Within PBEsol ΔSCF on r²SCAN geometries, a Ga substitutional on Ge in rutile GeO2 (space group P4_2/mnm) (charge -1, atom: Ge with 6 O at 1.85 to 1.92 Å, 2.9 Å from the defect) (remark: such values missed their lab check) is found to have a ΔEB(Ge 2p) relative to the perfect crystal of -0.44 eV.